Simulation summary

SCAN predicts that SiGeN2O (Cc) (remark: doubtful: it includes the strain energy of another functional's geometry) has an energy of mixing from Ge2N2O and Si2N2O in the Cmc21 structure of 1.414 meV/atom.